CoNiSi$_4$ (space group R$\bar{3}$m) by PBEsol -> E$_{form}$ -0.56 eV/atom
Ag2SiS3 (space group Cmc21) by r2SCAN -> E$_{form}$ -0.46 eV/atom
Sr$_4$Sn$_{11}$IrO$_{16}$ (space group P1) by r2SCAN -> E$_{form}$ -1.71 eV/atom
Mn5GeSi2 (space group Amm2) by r2SCAN+rVV10 -> E$_{form}$ -0.34 eV/atom
Zr$_7$WN$_8$ (space group Fm$\bar{3}$m) by r2SCAN+rVV10 -> E$_{form}$ -1.76 eV/atom
Cd$_3$BeS$_4$ (space group Pmn2$_1$) by r2SCAN+rVV10 -> E$_{form}$ -0.89 eV/atom
skutterudite iridium triarsenide by r2SCAN -> E$_{form}$ -0.49 eV/atom
FeRh7 (space group P4332) by r2SCAN -> E$_{form}$ -0.04 eV/atom
CeTh$_3$O$_8$ (space group R$\bar{3}$m) by HSE06 -> E$_{form}$ -3.88 eV/atom
SiSe (silicon monoselenide) (space group Cmc2$_1$) by r2SCAN -> E$_{form}$ -0.34 eV/atom
C2H6O2Se (space group C2/c) by r2SCAN+rVV10 -> E$_{form}$ -0.42 eV/atom
AsSe$_2$ (space group C2/m) by r2SCAN+D4 -> E$_{form}$ -0.06 eV/atom
MgSe2O5 (space group Pbcn) by r2SCAN -> E$_{form}$ -1.42 eV/atom
Pr$_2$Cu$_2$Cd (space group C2/m) by r2SCAN -> E$_{form}$ -0.26 eV/atom
PbTi$_2$O$_5$ (space group Pmmn) by r2SCAN+rVV10 -> E$_{form}$ -2.85 eV/atom
PtB (platinum monoboride) (space group R$\bar{3}$m) by r2SCAN -> E$_{form}$ -0.20 eV/atom